With rev-vdW-DF2, we obtain for the reaction CH2CHCH* + O* → CHCHCH* + OH* on the Rh(211) surface (remark: this method missed its lab check) an activation barrier from the separately adsorbed reactants of 1.12 eV. With PBEsol, we obtain for P hopping between interstitial positions in CuAu-type InGaAs2 (an ordered alloy, path: the lowest for long-range travel within one plane, charge +1) (remark: a rival form or path lies close; not checked against measurements) a lowest principal value of the saddle's elastic dipole less the ground state's orientation average (positive if it expands the crystal) of -4.4 eV, a middle principal value of the saddle's elastic dipole less the ground state's orientation average (positive if it expands the crystal) of -1.0 eV and a highest principal value of the saddle's elastic dipole less the ground state's orientation average (positive if it expands the crystal) of 2.4 eV. With r2SCAN, we obtain for an O atom (bonded to 2 In and 1 Ga; 2.52 Å from the defect) at an O vacancy holding two H (charge 0; as two H on metals; the missing O was bonded to 2 In and 2 Ga; nearest metals Ga at 1.8 Å, In at 2.1 Å, Ga at 2.4 Å, In at 2.5 Å and In at 3.6 Å) in amorphous InGaZnO4 quenched at 270 K/ps (remark: not checked against measurements; a learned potential made the glass; with the core hole its sign may differ) an initial-state O 1s binding-energy shift (relative to its element's mean in the defect-free film) of 0.11 eV and an initial-state O 1s binding-energy shift (relative to the same atom without the defect) of -0.37 eV. With harmonic transition-state theory on RPBE//rev-vdW-DF2, we obtain for CH3N(CH3)CH2C(CH2)O_ad → CH3N(CH3)CHC(CH2)O_ad + H_ad on δ-Ni2Si (100) (Ni-terminated, axes b < a < c) a log10 of the forward rate constant in s⁻¹ (200 °C) of 6.9, a log10 of the forward rate constant in s⁻¹ (300 °C) of 8.3, a log10 of the forward rate constant in s⁻¹ (400 °C) of 9.3 and a log10 of the backward rate constant in s⁻¹ (300 °C, per site at unit coverages) of 9.9.